At the r²SCAN+rVV10 level, wurtzite-type GaN with indium substituted on 16.7% of the cation sites ((0001) thin film under +2% biaxial strain, one quasirandom Ga40In8N48 supercell) shows a Ga effective coordination number of 4.0, an average first-shell bond length of Ga of 1.972 Å, an In effective coordination number of 4.0, an average first-shell bond length of In of 2.141 Å, a N effective coordination number of 3.9 and an average first-shell bond length of N of 1.990 Å.
At the LDA on PBEsol geometries level, a-Ru80Si20 (melt-quench model) (remark: a learned potential made the glass) shows a density of states at the Fermi level of 0.89 states/(eV atom).